Computed values

Calculations on Cd$_2$Mg$_2$S$_3$Se in Cm with TASK yield a harmonic average of the effective mass of holes over crystal directions of 0.683 m₀.

With HSE, we obtain for Hg$_3$Se$_7$Zn$_4$ in R3 a calculated E$_g$ (direct) of 1.131 eV.

With HSE03, we obtain for SZr in P4/nmm (biaxially strained by +2% in the (001) plane, cell otherwise fixed) a calculated band-gap energy of 0.00 eV. When unstrained SZr (NaCl type, Fm-3m) is measured, the band gap is 0 eV (a metal, no gap).

Calculations on AlInS$_4$Zn in I-4 (biaxially strained by -1.5% in the (100) plane) with PET-OMat-S (machine-learned potential) yield a strain energy per atom of 2.072 meV per atom and a ⟨σ$_∥$⟩ (tension positive) of -0.957 GPa.

Calculations on L12 Rh$_3$Ta in Pm-3m (-3.6% axial strain in the [110] direction) with GGA-PBEsol yield a N(E) within ~0.2 eV of E$_F$ of 0.523 states/eV per atom, an avg. Fermi velocity v$_F$ of 5.355 10⁵ m/s, a strain energy per atom of 30.03 meV per atom and a uniaxial stress (+ tensile, − compressive) of -19.39 GPa.

Calculations on GeNbSiV in Pmm2 (lattice fixed to that of TiNbSiGe) with HSE yield a N(E) within ~0.2 eV of E$_F$ of 0.467 states/eV per atom and an avg. Fermi velocity v$_F$ of 6.073 10⁵ m/s.

Calculations on BrFPb in P4/nmm (lattice fixed to that of PbFCl) with vdW-DF3-opt1 yield a calculated E$_g$ (direct) of 2.501 eV.

Calculations on Sr2Sc2O5 in P4/mmm (on the lattice of Ba2Sc2O5) with r²SCAN (remark: without LO-TO splitting) yield a highest Γ-point phonon frequency of 692 1/cm.

Calculations on CdO in I4/m with HSE yield a unit cell dimension a of 9.068 Å, a unit-cell parameter c of 3.763 Å, a crystal density of 5.514 g/cm3, a mean nearest-neighbour distance of 2.122 Å, a minimum first-shell distance around Cd of 2.122 Å and a longest Cd bond length in the first coordination shell of 2.227 Å. In experiments on CdO (cubic, Fm-3m), the density is 8150 kg/m³, or 8.15 g/cm³ (298 K).

With MACE-MPA-0 (machine-learned potential), we obtain for Sr2LiSi in Amm2 (remark: doubtful: it relaxed to a cell whose proportions differ from the given one's by over 8%) a volume per atom of 31.7 Å3/atom.

Calculations on AlBGaN$_3$ in Imm2 with GGA-PBEsol yield a harmonic average of the effective mass of holes over crystal directions of 0.621 m₀, a Voigt–Reuss–Hill shear modulus of 144.2 GPa, a modulus of elasticity (Hill average) of 359.7 GPa, a Hill-averaged Poisson ratio of 0.247 and an empirically estimated Vickers hardness of 21.78 GPa.

With PET-OMAD-S (machine-learned potential), we obtain for CdKNaSe$_2$ in I-4m2 a heat of formation of -0.89 eV atom⁻¹.